## bare tetragonal SrTiO3(001), TiO2-ended, ordered monolayer of the thiol C4H10S (R-SH → RS* + H*, R = butyl, H* on a surface anion)
optB88-vdW on rev-vdW-DF2 geometries results
remark: not checked against measurements; a small difference, which magnifies errors; at one density or more, protons moved, so the layer isn't quite the equation's product
reaction energy per added molecule (on going from 3.30 to 4.95 per nm², negative if favourable): -1.6 eV

## clean rutile SnO<sub>2</sub>(110), ordered monolayer of the phosphonic acid C2H7O3P (R-PO(OH)2 → RPO3H* + H*, R = ethyl, H* on a surface anion)
optB88-vdW on rev-vdW-DF2 geometries results
remark: not checked against measurements; sensitive to the slab's thickness; a small difference, which magnifies errors; at one density or more, not every molecule is bonded to the surface; at one density or more, a proton has passed between the heads, so the equation gives their average form
reaction energy per added molecule (on going from 3.11 to 4.66 per nm², negative if favourable): -1.4 eV

## (111) face of bare nickel, ordered monolayer of the phosphonic acid C6H7O3P (R-PO(OH)2 → RPO3H* + ½ H2, R = phenyl)
rev-vdW-DF2 results
remark: not checked against measurements; a small difference, which magnifies errors
reaction energy per added molecule (on going from 3.21 to 3.85 per nm², negative if favourable): -2.5 eV
reaction energy per added molecule (on going from 3.85 to 4.81 per nm², negative if favourable): -1.0 eV

## (110) face of bare tungsten, ordered monolayer of the thiol C6HF5S (R-SH → RS* + ½ H2, R = pentafluorophenyl)
rev-vdW-DF2 results
remark: not checked against measurements; a small difference, which magnifies errors; at one density or more, a packing with broken molecules is lower, so the layer may not last
reaction energy per added molecule (on going from 2.83 to 3.54 per nm², negative if favourable): -2.4 eV
reaction energy per added molecule (on going from 3.54 to 4.04 per nm², negative if favourable): -2.3 eV

## (0001) face of bare rhenium, ordered monolayer of the carboxylic acid C11H5F17O2 (R-COOH → RCOO* + ½ H2, R = 1H,1H,2H,2H-perfluorodecyl)
r2SCAN+rVV10 on rev-vdW-DF2 geometries results
remark: not checked against measurements; a small difference, which magnifies errors
reaction energy per added molecule (on going from 2.54 to 3.05 per nm², negative if favourable): -3.0 eV
reaction energy per added molecule (on going from 3.05 to 3.81 per nm², negative if favourable): -2.6 eV

## adsorbate-free anatase TiO<sub>2</sub>(101), ordered monolayer of the thiol C12H10S (R-SH → RS* + H*, R = biphenyl-4-yl, H* on a surface anion)
optB88-vdW on rev-vdW-DF2 geometries results
remark: not checked against measurements; a small difference, which magnifies errors; at one density or more, protons moved, so the layer isn't quite the equation's product
reaction energy per added molecule (on going from 3.45 to 5.17 per nm², negative if favourable): -0.4 eV

## (111) face of bare platinum, ordered monolayer of the thiol C11H24OS (R-SH → RS* + ½ H2, R = 11-hydroxyundecyl)
rev-vdW-DF2 results
remark: not checked against measurements; a small difference, which magnifies errors
reaction energy per added molecule (on going from 3.75 to 4.28 per nm², negative if favourable): -2.2 eV
reaction energy per added molecule (on going from 4.28 to 5.00 per nm², negative if favourable): -1.3 eV

## β-phase Si<sub>3</sub>N<sub>4</sub>(0001) (areal densities: OH 6.0 nm⁻², NH 6.0 nm⁻²), ordered monolayer of the silanetriol C6H3F5O3Si (O-H* + R-Si(OH)3 → O-Si(OH)2R* + H2O, R = pentafluorophenyl)
r2SCAN+rVV10 on rev-vdW-DF2 geometries results
remark: not checked against measurements; the silanes aren't cross-linked; the uncoated surface has a lower, rebuilt form; a small difference, which magnifies errors
reaction energy per added molecule (on going from 2.00 to 4.00 per nm², negative if favourable): -0.7 eV

## pristine NiAl(110), ordered monolayer of the carboxylic acid C8H8O2 (R-COOH → RCOO* + ½ H2, R = benzyl)
rev-vdW-DF2 results
remark: not checked against measurements; a small difference, which magnifies errors
reaction energy per added molecule (on going from 3.46 to 4.33 per nm², negative if favourable): -1.6 eV

## (110) face of bare molybdenum, ordered monolayer of the sulfonic acid C6H6O3S (R-SO3H → RSO3* + ½ H2, R = phenyl)
optB88-vdW on rev-vdW-DF2 geometries results
remark: not checked against measurements; a small difference, which magnifies errors
reaction energy per added molecule (on going from 3.58 to 4.09 per nm², negative if favourable): -4.2 eV
reaction energy per added molecule (on going from 4.09 to 4.77 per nm², negative if favourable): -3.5 eV

## bare Ag(111), ordered monolayer of the carboxylic acid C13H10O2 (R-COOH → RCOO* + ½ H2, R = biphenyl-4-yl)
rev-vdW-DF2 results
remark: not checked against measurements; a small difference, which magnifies errors
reaction energy per added molecule (on going from 3.47 to 3.97 per nm², negative if favourable): -1.3 eV
reaction energy per added molecule (on going from 3.97 to 4.63 per nm², negative if favourable): -1.8 eV

## clean h-La<sub>2</sub>O<sub>3</sub>(0001) surface, ordered monolayer of the carboxylic acid C13H26O2 (R-COOH → RCOO* + H*, R = dodecyl, H* on a surface anion)
BEEF-vdW on rev-vdW-DF2 geometries results
remark: not checked against measurements; a small difference, which magnifies errors; at one density or more, includes a rearrangement of the surface
reaction energy per added molecule (on going from 2.99 to 3.74 per nm², negative if favourable): -2.1 eV
reaction energy per added molecule (on going from 3.74 to 4.99 per nm², negative if favourable): 1.1 eV